Calculated properties

Crystal, Symmetry, Functional, Remark, ΔE_mix vs. Cmc21 Si₂N₂O and Cmc21 Ge₂N₂O [meV atom⁻¹]
SiGeN₂O, "P2₁, monoclinic", GGA-PBEsol, doubtful: it includes the strain energy of another functional's geometry, 3.416